DFT results

CsBi2 [Fd-3m], Ge substituting for Bi, 1 in 16 by GGA-PBE (remark: doubtful: it includes the strain energy of another functional's geometry) -> substitutional energy 0.69 eV
tellurium [P3₁21], chlorine on a lattice site, 1 in every 27 substituted by SevenNet-l3i5 (machine-learned potential) -> substitutional energy -0.58 eV
WMoN₂ [P3m1], tungsten-site antimony (site 2 of 2), 1 in every 8 substituted by MACE-MPA-0 (machine-learned potential) (remark: doubtful) -> substitutional energy 4.68 eV
LuAu2In [Fm-3m], Ga substituting for In, 1 in 8 by WC (remark: doubtful: it includes the strain energy of another functional's geometry) -> substitutional energy 0.17 eV
Li₃CaMnN₃ [R-3], calcium-site antimony, 1 in every 4 substituted by r²SCAN (remark: doubtful: it includes the strain energy of another functional's geometry) -> substitutional energy 4.31 eV
B20 CoSi [P213], Ge substituting for Si, 1 in 16 by PET-MAD-S 1.6 (machine-learned potential) -> substitutional energy 1.07 eV
Hf3SnO8 [Immm], Bi substituting for Hf (site 1 of 2), 1 in 6 by SevenNet-l3i5 (machine-learned potential) -> substitutional energy 8.08 eV
In₄GaAs₂Sb₃ [Cm], indium-site lead (site 3 of 4), 1 in every 12 substituted by r²SCAN (remark: doubtful) -> substitutional energy 0.96 eV
wurtzite zinc telluride [P6₃mc], tellurium-site bismuth, 1 in every 18 substituted by LDA (remark: doubtful: it includes the strain energy of another functional's geometry) -> substitutional energy 1.98 eV
Mo [Im-3m], V substituting for Mo, 1 in 32 by PET-OMat-S (machine-learned potential) -> substitutional energy -0.46 eV
GeTiO₄ [P-42₁m], titanium-site niobium, 1 in every 4 substituted by GGA-PBE -> substitutional energy 1.39 eV
TiNbAl₆ [P4/mmm], aluminum-site tin (next to 8 Al and 4 Nb), 1 in every 24 substituted by MACE-MPA-0 (machine-learned potential) -> substitutional energy 1.43 eV
Pt₂SSe₃ [P3m1], sulfur-site antimony, 1 in every 4 substituted by LDA (remark: doubtful: it includes the strain energy of another functional's geometry) -> substitutional energy 0.23 eV
Cr₃Co₃Ir₂ [P-6m2], cobalt-site molybdenum, 1 in every 9 substituted by PET-OMat-S (machine-learned potential) -> substitutional energy -0.04 eV
cubic Laves phase Mg₂La, magnesium-site cadmium, 1 in every 16 substituted by r²SCAN -> substitutional energy -0.52 eV
Ga₄Se₃S, gallium-site cadmium (site 4 of 4) in a sheet, 1 in every 16 substituted by GGA-PBEsol -> substitutional energy 1.34 eV
WSiGe [Pmmn], tungsten-site zirconium (next to 6 Ge and 4 Si), 1 in every 8 substituted by GGA-PBEsol (remark: doubtful: it includes the strain energy of another functional's geometry) -> substitutional energy -0.88 eV
Mg₃ZnO₄ [P2₁/m], oxygen-site phosphorus (next to 3 Mg and 3 Zn), 1 in every 16 substituted by SevenNet-l3i5 (machine-learned potential) -> substitutional energy 5.48 eV
RbLaS₂ [R-3m], lanthanum-site lutetium, 1 in every 7 substituted by r²SCAN -> substitutional energy 0.51 eV
GeSiN₂O [Cm], silicon-site aluminum, 1 in every 6 substituted by GGA-PBE -> substitutional energy 1.58 eV
Si₄GeC₃ [P-43m], germanium-site phosphorus, 1 in every 4 substituted by SevenNet-0 (machine-learned potential) -> substitutional energy -1.69 eV
VMoN₂ [P-6m2], molybdenum-site ruthenium, 1 in every 8 substituted by MACE-MPA-0 (machine-learned potential) -> substitutional energy 1.56 eV
osmium trioxide [Pm-3m], oxygen-site nitrogen, 1 in every 24 substituted by GGA-PBE (remark: doubtful) -> substitutional energy 2.56 eV
bcc iron, niobium on a lattice site, 1 in every 32 substituted by MACE-MPA-0 (machine-learned potential) -> substitutional energy -0.07 eV